DFT results

| Crystal | Space group | Case | Method | Remark | Calculated bandgap energy [eV] | observed |
|---|---|---|---|---|---|---|
| BaAuSn intermetallic | P6_3/mmc | - | HSE06 hybrid DFT | - | 0.00 | - |
| La2Fe17 intermetallic | R-3m | under biaxial strain of +2% in the (0001) plane | HSE06 hybrid DFT | - | 0.00 | - |
| AgGe2SnTe4 | P2/m | - | HSE06 hybrid DFT | - | 0.00 | - |
| rock-salt GaN | Fm-3m | +0.75% biaxial strain in the (110) plane | N12 | - | 0.69 | unstrained GaN (adamantine): band gap = 3.4 eV (300 K) |
| C4H12Ag2N4O8Pt | P2_1/c | pressure: 2 GPa | DD-RSH-CAM | - | 4.67 | - |
| In2Ni4Sb2Ti3Zr | C2 | - | r²SCAN0 | - | 1.25 | - |
| tin tantalum oxide Sn2Ta2O7 | C2/m | - | r2SCAN meta-GGA | - | 2.06 | - |
| TaRu intermetallic | P4/mmm | - | TPSS | - | 0.00 | - |
| O7P4S | P-1 | - | HSE06+D3 | - | 5.41 | - |
| yttrium bismuth oxide YBiO4 | I4_1/amd | under biaxial strain of -2.4% in the (001) plane | DFT (PBEsol) | - | 0.78 | - |
| Hf9Cd3CN2 | P-3m1 | - | DFT (PBEsol) | - | 0.00 | - |
| Se2Te4V3 | P3m1 | - | SCAN | - | 0.00 | - |
| indium gallium antimonide In3GaSb4 | I-42m | [110] axis strained uniaxially by +2% | SCAN | - | 0.00 | - |
| titanium gallium sulfide Ti6Ga2S | Fm-3m | - | HSE06 hybrid DFT | doubtful: the gap is so narrow that the bands may be crossed or inverted | 0.07 | - |
| chlorine | I-43m | - | DD-RSH-CAM | - | 7.56 | - |
| NbRu2Ni intermetallic | P4/mmm | - | HSE06 hybrid DFT | - | 0.00 | - |
| titanium aluminum selenide TiAlSe3 | Pnma | - | DFT (PBEsol) | - | 0.00 | - |
| Li2BaSiSe4 | I-42m | - | HSEsol | - | 2.76 | band gap = 2.47 eV (tetragonal) |
| C12H14MnN4O14 | P-1 | - | PBEsol+DMFT | - | 1.07 | - |
| indium magnesium antimonide InMgSb | R3m | under biaxial strain of -3.6% in the (0001) plane | r2SCAN meta-GGA | - | 0.00 | - |
| tantalum vanadium carbide TaV2C2 | R-3m | under biaxial strain of +1.6% in the (11-20) plane | BEEF-vdW | - | 0.00 | - |
| Hf3Se7TeTi | P3m1 | lattice parameters set to Hf3ZrSe7Te values | r2SCAN meta-GGA | - | 0.00 | - |
| W2Rh2CoAl5 intermetallic | P1 | ordered P1 structure | optPBE-vdW | - | 0.00 | - |
| barium chromate | I4_1/a | pressure: 5 GPa | B1WC | - | 4.03 | BaCrO4 (Pnma) at ambient pressure: band gap = 2.63 eV |
| osmium tetrachloride | Cmmm | under biaxial strain of -1% in the (001) plane | HSE06+D3 | - | 2.08 | - |
| WNi2 intermetallic | C2/m | - | optB88-vdW | - | 0.00 | - |
| Cu2SeTe2 | C2/m | lattice parameters set to Ag2Te2Se values | BEEF-vdW | - | 0.00 | - |
| Ta5Mn | Cmmm | -3% biaxial strain in the (001) plane | DFT (PBEsol) | - | 0.00 | - |
| CsO8ScSe2 | P-3m1 | - | GAM | - | 3.58 | - |
| MoPd8 intermetallic | I4/mmm | under biaxial strain of -1.5% in the (001) plane | HSE06 hybrid DFT | - | 0.00 | - |
| cobalt(II) sulfide | P4_2/mmc | - | PBEsol+DMFT | - | 0.00 | - |
| Ta7Pt6 intermetallic | R-3m | - | DFT-LDA | - | 0.00 | - |